First-principles data

hcp Co, [1-100] axis strained uniaxially by +2% / DFT-r2SCAN / net magnetization: 1.75 μ_B/atom; vs experiment: unstrained Co (P63/mmc): saturation moment per atom = 1.72 μB (extrapolated to 0 K)
AgCoSe2 [I-42d] / DFT-r2SCAN / net magnetization: 0.00 μ_B/atom
Co4N [Pm-3m], [111] axis strained uniaxially by -2% / r2SCAN+SOC / net magnetization: 1.34 μ_B/atom
Fe3Al2Pb [P-6m2] / AM05 / net magnetization: 0.93 μ_B/atom
MnIn [P6/mmm], [11-20] axis strained uniaxially by +2% / DFT (LDA) / net magnetization: 1.46 μ_B/atom
KRhF6 [R-3], at 5 GPa / DFT-r2SCAN / net magnetization: 0.25 μ_B/atom
CoRh2In [Fm-3m] / DFT-r2SCAN / net magnetization: 0.73 μ_B/atom
MgCd2CoO4 [R3m] / DFT-HSE06 (remark: not the ground state) / net magnetization: 0.38 μ_B/atom
SrMnSn [P4/nmm] / DFT-r2SCAN (remark: not the ground state) / net magnetization: 1.59 μ_B/atom
L12 Ni3Co [Pm-3m] / DFT-PBEsol / net magnetization: 0.91 μ_B/atom; vs experiment: Co0.25Ni0.75 (alloy, Fm-3m): saturation moment per atom = 0.89 μB
NdHI2 [P63/mmc] / r2SCAN+D3(BJ) / net magnetization: 0.75 μ_B/atom
Sc2CoIn [P4/mmm], (100) biaxial strain, ε = -1.5% / DFT-HSE06 / net magnetization: 0.29 μ_B/atom
HfAl2Mn3 [P4/mmm], under +1.8% shear between [100] and [001] / TASK / net magnetization: 1.66 μ_B/atom
AgMnO2 [C2/m], (100) biaxial strain, ε = -1% / mBEEF (remark: not the ground state) / net magnetization: 1.00 μ_B/atom
Fe7Al2 [P-3m1], external pressure of 3 GPa / rev-vdW-DF2 / net magnetization: 1.62 μ_B/atom
Fe4Al3 [I4/mmm], [001] axis strained uniaxially by +1.5% / DFT (LDA) / net magnetization: 1.09 μ_B/atom
BeMn3Te4 [P3m1], on the lattice of BeCd3Te4 / AM05 / net magnetization: 1.88 μ_B/atom
CaMnF6 [R-3], (0001) biaxial strain, ε = +1% / HISS / net magnetization: 0.38 μ_B/atom
VCr3Se3S3 [P1] / HISS (remark: not the ground state) / net magnetization: 1.10 μ_B/atom
Ni3Cu [R-3m] / HSEsol / net magnetization: 0.64 μ_B/atom
Rb2VCl3F [Immm], [001] axis strained uniaxially by +2.4% / DFT-HSE06 (remark: not the ground state) / net magnetization: 0.43 μ_B/atom
PtNi7 [Fm-3m] / DFT-HSE06 / net magnetization: 0.89 μ_B/atom
La2Co4Bi3As [Amm2] / DFT-PBEsol / net magnetization: 0.27 μ_B/atom
Ba2IrZnO6 [Fm-3m], external pressure of 12 GPa / MS-B86bl (remark: not the ground state) / net magnetization: 0.30 μ_B/atom
TaVPt6 [Cmmm], (001) biaxial strain, ε = +0.8% / HSE12s / net magnetization: 0.23 μ_B/atom
TaMnTe4 [P2/m] / r2SCAN+rVV10 / net magnetization: 0.66 μ_B/atom
Pr2Mn4Si3Ge [Amm2] / MS1 (remark: doubtful) / net magnetization: 1.21 μ_B/atom
BaMnSO [P21/m] / r2SCAN+rVV10 / net magnetization: 0.00 μ_B/atom
MnSi2 [P6422] / PBEsol+SOC / net magnetization: 0.33 μ_B/atom
Sc3Zr2TiCo6 [Cmmm], (001) biaxial strain, ε = -2.4% / DFT-r2SCAN (remark: doubtful: two programs disagree under PBEsol) / net magnetization: 0.29 μ_B/atom
Ba2SrMn2O8 [R-3m] / DFT-PBEsol / net magnetization: 0.31 μ_B/atom
Ca2FeO3 [P-3m1] / PBEsol+SOC / net magnetization: 0.67 μ_B/atom